We ran rev-vdW-DF2//r²SCAN+rVV10 on TiBr4 adsorbed on TiN(100) (clean surface) (1.16 nm² supercell) (remark: not checked against measurements) and found that its molecular adsorption energy (negative if bound) is -3.79 eV.
We ran r²SCAN+rVV10 on bis(acetylacetonato)dioxomolybdenum adsorbed on a full inhibitor layer of acetic acid (bound by AcOH → C2H3O2* + ½ H2; 7.4 per nm²), less one molecule per cell, on bare W(110) (1.48 nm² cell) (remark: not checked against measurements) and found that its molecular adsorption energy (negative if bound) is -0.79 eV.
When H2 adsorbed on Si(100)-(2×1), with one H on each dimer atom, carrying the product of Si-H* + MoO2Cl2 → Si-MoO2Cl* + HCl (with one of its O inserted into a bond of the surface) (1.18 nm² supercell) is calculated with r²SCAN+rVV10 (remark: not checked against measurements; a structure isn't fully relaxed; the precursor's own reaction is doubtful), the molecular adsorption energy (negative if bound) is -0.22 eV.
When MoCl5 adsorbed on a full inhibitor layer of butanethiol (bound by BuSH + F* → C4H9S* + HF; 4.2 per nm²), less one molecule per cell, on amorphous HfO2 with 6.7 F per nm² (1.19 nm² cell) is calculated with HSE06-D3(BJ)//r²SCAN+rVV10 (remark: not checked against measurements; one patch of a glass that a learned potential made; the slab has a lower form), the molecular adsorption energy (negative if bound) is -1.21 eV.
When HfCl4 adsorbed on Cu(100), with half a layer of Cl in fourfold hollows (c(2×2)) (1.01 nm² cell) is calculated with r²SCAN+rVV10 (remark: not checked against measurements), the molecular adsorption energy (negative if bound) is -0.45 eV.
We ran optB88-vdW//r²SCAN+rVV10 on bis(ethylcyclopentadienyl)ruthenium adsorbed on a full inhibitor layer of pinacolborane (bound by HBpin + H* → BC6H12O2* + H2; 1.7 per nm²), less one molecule per cell, on amorphous Si$_{3}$N$_{4}$ surface with 4.3 NH$_{2}$ nm⁻² and 4.3 NH nm⁻² (1.16 nm² supercell) (remark: not checked against measurements; one patch of a glass that a learned potential made; the slab has a lower form) and found that its molecular adsorption energy (negative if bound) is -1.49 eV.
When Mo(C6H6)2 adsorbed on amorphous TiO2 with 4.1 OH per nm² (1.46 nm² cell) is calculated with HSE06-D3(BJ)//r²SCAN+rVV10 (remark: not checked against measurements; a structure isn't fully relaxed; an electron probably moves on adsorption; one patch of a glass that a learned potential made; the adsorbed molecule is an ion), the molecular adsorption energy (negative if bound) is -1.27 eV.
We ran HSE06-D3(BJ)//r²SCAN+rVV10 on MoO2Cl2 adsorbed on a full inhibitor layer of octylphosphonic acid (bound by OctPO3H2 → OctPO3H2*; 4.5 per nm²) on amorphous Al$_{2}$O$_{3}$ film surface with an areal OH density of 7.2/nm² (1.11 nm² supercell) (remark: not checked against measurements; one patch of a glass that a learned potential made; the reference layer relaxed to a lower form; the slab has a lower form) and found that its molecular adsorption energy (negative if bound) is -0.51 eV.
When H2O adsorbed on a full inhibitor layer of 2,2,6,6-tetramethyl-3,5-heptanedione (enol) (bound by Hthd → C11H19O2* + ½ H2; 1.9 per nm²) on Ru (0001), bare (1.57 nm² supercell) is calculated with optB88-vdW//r²SCAN+rVV10 (remark: r2SCAN+rVV10 missed its lab check on layers' densities and losses; the reference surface relaxed to a lower form), the molecular adsorption energy (negative if bound) is -1.23 eV.
We ran ωB97M-V//r²SCAN+rVV10 on (tert-butylimido)tris(dimethylamido)tantalum adsorbed on a full inhibitor layer of (dimethylamino)trimethylsilane (bound by SiMe3(NMe2) + H* → SiC3H9* + C2H7N; 2.8 per nm²), less one molecule per cell, on amorphous SiO2 with 4.1 OH per nm² (1.45 nm² cell) (remark: not checked against measurements; one patch of a glass that a learned potential made; the slab has a lower form) and found that its molecular adsorption energy (negative if bound) is -0.87 eV.
We ran r²SCAN+rVV10 on tetrakis(dimethylamido)hafnium adsorbed on a full inhibitor layer of butylphosphonic acid (bound by BuPO3H2 → PC4H10O3* + ½ H2; 5.4 per nm²), less one molecule per cell, on Co (0001), bare (1.47 nm² supercell) (remark: not checked against measurements) and found that its molecular adsorption energy (negative if bound) is -0.61 eV.
We ran r²SCAN+rVV10 on HfCl4 adsorbed on a full inhibitor layer of aniline (bound by aniline → C6H6N* + ½ H2; 2.4 per nm²) on Ta (110), bare (1.23 nm² supercell) (remark: not checked against measurements) and found that its molecular adsorption energy (negative if bound) is -1.00 eV.